Simulation summary

MACE-MPA-0+D3(BJ) (machine-learned potential) predicts that Ba4Zn2N2AsP [Pm] has a volume of 24.8 Å³ per atom.

r²SCAN+SOC gives Ga3AlPBi3 [Pmm2] a density of states within about 0.2 eV of the Fermi level of 0.069 states/eV per atom.

AM05 predicts that PtAg3Cu4 [Pmm2] (+0.75% biaxial strain in the (010) plane) has a density of states within about 0.2 eV of the Fermi level of 0.245 states/eV per atom.

DFT-PBEsol gives Co5Al4Ge [P4/mmm] (spins ferromagnetic) a volume of 11.4 Å³ per atom.

DFT-r2SCAN predicts that W2MoCrN4 [P-6m2] has a lattice constant a of 2.803 Å, a lattice constant c of 11.24 Å, a density of 12.41 g/cm³ and a mean distance to the nearest neighbour of 2.117 Å.

PBEsol+D3(BJ) predicts that C4H5I3O3 [P-1] (P = 6 GPa) has a calculated band gap of 1.53 eV.

OFR2 gives Ag7Al [Fmmm] a density of states within about 0.2 eV of the Fermi level of 0.282 states/eV per atom.

PET-OMat-S (machine-learned potential) predicts that Hf3NbN4 [Fmmm] has a bulk modulus of 260 GPa.

DFT-r2SCAN predicts that RbInBiH [P3m1] has a bulk modulus of 21 GPa.

DFT-r2SCAN gives CsVAs2O7 [C2] (+1.5% biaxial strain in the (010) plane) a largest spin moment on one atom of 1.855 μB, an energy relative to the unstrained cell of 1.273 meV/atom and a mean in-plane stress, positive in tension of 0.915 GPa.

DFT-r2SCAN gives CeCO [C2/m] a volume of 14.8 Å³ per atom.

AM05 predicts that Bi2PS [R-3m] has a mean Fermi velocity of 8.401 10⁵ m/s.